Computed values

Crystal; Symmetry; Theory; V/N [Å3/atom]
BiGeRuO6; P312; r2SCAN+rVV10; 12.2